First-principles data

Crystal; Space group; Method; Formation energy [eV per atom]
Fe5Ir; Cmmm; r2SCAN meta-GGA; -0.11
Cs4K2SbAs; P-6m2; r2SCAN+rVV10; -0.52
Ni3InSn5; C2/m; r2SCAN meta-GGA; -0.08
SrMgAgAu; R3m; r2SCAN meta-GGA; -0.48
LaAuBi2; P4/nmm; r2SCAN+rVV10; -0.73
LaMn2Al2C; P4/mmm; r2SCAN meta-GGA; -0.26
Cs10AlO5; Pnnm; r2SCAN+rVV10; -1.43
Ta2V4Zn3N3; C2/c; r2SCAN meta-GGA; -0.77
Sr2PdPuO6; R-3; r2SCAN+U; -2.57
Sc3RhIn3Si2; P-62m; r2SCAN meta-GGA; -0.65
Zr2Ag3Al2; Cmmm; r2SCAN meta-GGA; -0.21
Pd5Pt6Al; Immm; r2SCAN meta-GGA; -0.26
CrGa12Al6; P-1; r2SCAN meta-GGA; 0.08
NaTl2Cu2F6; C2/m; r2SCAN meta-GGA; -1.88
Mg14ZnFeO16; Pmmm; r2SCAN+U; -2.85
C13H8ClNO4; Cc; r2SCAN+rVV10; -0.15
Cs3K3GeI8; R-3m; r2SCAN+rVV10; -1.42
Ba2Fe3HP6O22; P-1; r2SCAN+U; -2.50
BaCa2CuF8; P-1; r2SCAN meta-GGA; -3.56
La8CoGa3; P63mc; r2SCAN meta-GGA; -0.39
Na2HAt; P4/nmm; r2SCAN meta-GGA; -0.76
SrMnRhP2; I-4m2; r2SCAN meta-GGA; -0.98
CrPO2; P2/c; r2SCAN+U; -1.48
Cs3Cu3As2; R-3m; r2SCAN+rVV10; -0.37